Simulation summary

Within PET-OMat-S (machine-learned potential), Hg4ZnSeTe4 in R3m, rhombohedral is found to have an energy of formation of -0.21 eV/atom.
Within rigid-ion Morse (force field), SnSi2O6 in C2, monoclinic (remark: doubtful: it relaxed to a cell whose proportions differ from the given one's by over 8%) is found to have a volume of 14.8 Å³/atom.